formula, symmetry, system, theory, result, experimental value
rock-salt lanthanum monosulphide, -, "(001) biaxial strain, ε = -2%", DFT-PBEsol, basal-plane ρλ 10.56 10⁻¹⁶ Ω m²; ρλ figure of merit for c-axis transport 11.42 10⁻¹⁶ Ω m²; E_strain 15.95 meV per atom; average in-plane stress (tensile positive) -5.516 GPa, -
cubic boron monoarsenide, F-43m, -, PET-OMat-S (machine-learned potential), direction-averaged lattice contribution to the thermal conductivity at 300 K 1049 W/(m·K); isotropic average of the lattice thermal conductivity tensor at 300 K in the absence of isotopic disorder 1189 W/(m·K), thermal conductivity 11.4 W/(cm K) (zincblende)